With optB88-vdW, we obtain for Mn2AlSi (space group Immm) a net spin moment of 0.96 μB per atom. Calculations on Te4AsP3Se2 (space group Cm) with DD-PBE0 yield a calculated minimum direct band gap of 0.643 eV.